MgGeN2 (magnesium germanium nitride) [R-3m], (11-20) surface plane, thickness t = 4.4 Å
functional: PBEsol
surface energy: 2.46 J/m^2

rock-salt NbC [Fm-3m], (001) surface, 13.3 Å film
functional: SevenNet-0 (machine-learned potential)
surface energy: 1.50 J/m^2
observed: NbC (Fm-3m): mean surface energy 2.35 J/m²